scheelite-type yttrium chromate(V), (001) surface, d_slab = 5.6 Å by PBEsol => density of states within about 0.2 eV of the Fermi energy 0.385 states/eV per atom, DOS spin polarization near E_F 99.85 %, maximum local spin moment 0.721 Bohr magnetons
Sc2InGaN4 (P4/mmm, #123), (110) surface, d_slab = 4.5 Å by LDA => ionisation energy 4.3 eV
W2S3Se (P-6m2) by optB88-vdW => calculated largest energy gap near the Fermi level 0.572 eV, calculated HOMO-LUMO energy gap ΔE_HL 0.572 eV
TiMoRe2 (Fm-3m, #225), (110) surface, d_slab = 6.6 Å by PBEsol => vacuum work function 4.4 eV
Zr6AlSn (Pm-3, #200), neutral vacancy on the Zr sublattice (VZr), supercell size: 32 atoms, reference: pure elements by PET-MAD-S 1.6 (machine-learned potential) => ΔE_f 2.1 eV
MgAgAs-type ScAuSn, (110) surface, d_slab = 6.9 Å by HSE06 => vacuum work function 4.3 eV
skippenite (Bi2Se2Te), two-dimensional structure, 1-layer by HSE06@PBE => ionisation energy 6.2 eV
WGeSi (Cmcm, #63) by r2SCAN (remark: doubtful: it includes the strain energy of another functional's geometry) => enthalpy of formation -0.1 eV per atom